CsCl-type RuAl with a Σ3 (552)/(112)[11̄0] asymmetric tilt grain boundary was studied in PBEsol (remark: not checked against measurements), where its interfacial energy of the grain boundary equals 1.613 J/m^2. Within r²SCAN+rVV10//rev-vdW-DF2, the reaction C2H4* → 2 CH2* on Co/Si-terminated CoSi(100) (remark: the same calculation in rev-vdW-DF2 missed its lab check; the slab's lower magnetic state isn't used) is found to have an Ea from the adsorbed reactant of 1.10 eV and an ETS − E(gas-phase reactant) of -0.37 eV. the gas-phase reaction e + RuH₂(CO)₄ → RuH(CO)₄ + H⁺ + 2e was studied in PBE0-D3(BJ)//ωB97X-D3(BJ) (remark: not checked against measurements), where its thermochemical onset at 0 K equals 16.57 eV. Within RPBE, the Ru adatom on hcp Ru(10-12) (ideal cut, lowest-energy termination) (remark: the same calculation in r2SCAN missed its lab check; uses lower magnetic states in which it wasn't relaxed) is found to have an Em (∥ [010]) of 0.94 eV, an Ea (E_f + Em) for diffusion along [010] of 1.26 eV, an activation energy for migration across [010] of 1.65 eV and a sum of the formation and migration energies for diffusion across [010] of 1.97 eV. Within ωB97M-V//ωB97X-D3(BJ), the reactant complex (RC) of the oxidative addition RhCl(PF₃)(g) + H₂(g) → RhH₂Cl(PF₃)(g) (in the S = 1 spin state) (remark: not checked against measurements) is found to have a relative enthalpy at 298 K (vs. separated reactants) of -16.1 kJ/mol. a proton bound to O at the 180° domain wall on (11-20) in R3c LiTaO3 (Y wall, defect charge +1, fractional position (0.25, 0.625, 0.875) in the non-polar parent's rhombohedral cell, areal density one defect per 81 Å²) was studied in r²SCAN+rVV10 (remark: not checked against measurements), where its DW migration barrier, defect-free, same wall area equals 0.130 eV. Cr at an interstitial site in ordered Ge₀.₂₅Si₀.₇₅ (space group P4̄m2) (atomically ordered alloy) was studied in HSE06, where its r_min(Cr–Si), charge state q = +1 equals 2.49 angstrom and its r_min(Cr–Si), charge state q = 0 equals 2.48 angstrom. the polar Pca2₁ phase of ZrO₂ with 3.12 cat.% Sr and compensating vacancies on 1.56% of O sites ((111) layer under equibiaxial strain of -2%, one Zr₃₁SrO₆₃ special quasi-random cell, domain-wall-free switching through Pbcm with oxygen displaced across the cation layers) was studied in HSE06 on r²SCAN+rVV10 geometries, where its calculated E_gap (at the transition state) equals 4.88 eV. P at an interstitial site in Ir (space group Fm3̄m) (in equilibrium with PH₃ and H₂ at 1 bar each, compound phases excluded) was studied in RPBE on rescaled r²SCAN geometries (remark: not checked against measurements; the small cell strains the interstitial, raising its energy), where its log₁₀ solubility of P (P/host atomic ratio) at 100 °C equals -41.9, its log₁₀ solubility of P (P/host atomic ratio) at 400 °C equals -23.1 and its log₁₀ solubility of P (P/host atomic ratio) at 800 °C equals -14.3. The reaction PH3(g) → PH2* + H* (dissociative adsorption; PH2 goes to the Ga atom and H to the P atom) at two bonded surface atoms (bare Ga and bare P) on unpassivated clean In₀.₅Ga₀.₅P(110) surface (cell cross-section 1.36 nm² parallel to the surface) was studied in r²SCAN+rVV10 (remark: one random arrangement of the alloy), where its R(P-Ga) in the transition-state geometry, new bond equals 2.38 angstrom, its R(H-P) in the transition-state geometry, new bond equals 1.68 angstrom, its TS bond length of the P–H bond that is cleaved equals 1.78 angstrom and its lower bound on ν‡ (imaginary mode, absolute value) equals 922 cm-1. gaseous Mg(NH2) (name: amidomagnesium) was studied in ωB97M-V//ωB97X-D3(BJ), where its Mg(3s) character of the hole left by vertical ionisation equals 77 %, its N(2p) character of the hole left by vertical ionisation equals 7 %, its N(2s) character of the hole left by vertical ionisation equals 4 %, its proportion of the orbital losing an electron on vertical ionization that is not described by the free atoms' occupied shells equals 11 % and its RMS radius of the orbital vacated by vertical ionization equals 1.9 angstrom. the gas-phase reaction e + IrF₂(OH) → OH⁺ + IrF₂ + 2e was studied in PBE0-D3(BJ)//ωB97X-D3(BJ) (remark: not checked against measurements), where its thermochemical onset at 0 K equals 15.55 eV.